First-principles data

We ran r2SCAN meta-GGA on the (10-2) surface of SrH(OH) (P21/m) and found that its surface energy σ is 0.4 J m-2.
We ran r2SCAN meta-GGA on Nb4BeC2 (Cmcm) and found that its magnetization M is 0.0 μ_B/atom.
When germanium monoselenide (GeSe) (Cmcm) is calculated with r²SCAN+D4, the exfoliation energy per unit area is 15.3 meV/Å^2.
We ran r2SCAN meta-GGA on Hf2 Ni3 Si4 (Cmce) and found that its mean energy for a set of vacant lattice sites is 1.49 eV.
We ran r²SCAN+U+rVV10 on Br8 Mg7 O18 Sb10 (P-1) and found that its sliding energy barrier is 6.93 meV/Å^2.
We ran r2SCAN meta-GGA on ScNiB2 (Pnma) and found that its weighted surface energy of the Wulff shape is 2.08 J m-2, its fractional area of the dominant set of symmetry-equivalent faces on the Wulff polyhedron is 31 %, its degree of flatness of the equilibrium particle shape is 1.071, its elongation of the Wulff shape is 1.18 and its formation energy of a 5 nm nanoparticle is -0.466 eV per atom.
We ran r2SCAN meta-GGA on KBaAu2Sb2 (P-3m1) and found that its formation enthalpy is -0.8 eV per atom.
When CoZn13 (C2/m) is calculated with RPBE (remark: +0.08 eV and −0.14 eV on other faces), the E$_{ad}$ of O using RPBE is 0.22 eV.
When Ba7 Cd1 O32 Sn12 (Cm) is calculated with r²SCANh, the calculated band-gap energy (incl. SOC) is 3.22 eV, the theoretical density is 6.04 g/cm³ and the E$_{compound}$ − E$_{competing}$ phases is 65 meV atom⁻¹.
We ran r²SCANh on Sr15CaGe16O48 (Fm-3m) and found that its magnetization M is 0.0 μ_B/atom.
When Cu4 Th1 Zn2 (I4/mmm) is calculated with r2SCAN meta-GGA, the formation enthalpy is -0.2 eV per atom.
When a (011) slab of Ga2 Sr1 Te4 (Cccm) is calculated with r2SCAN meta-GGA, the ionization potential (IP) is 5.7 eV.